NiNb3 (Pm-3n, no. 223) by r2SCAN -> magnetic moment 0.00 μB per atom
Al3LuO6 (R3, no. 146) by r2SCAN -> magnetic moment 0.00 μB per atom
PbF3 (R-3, no. 148) by PBE -> magnetic moment 0.00 μB per atom
NbScEuB6 (P6mm, no. 183) by r2SCAN -> magnetic moment 0.00 μB per atom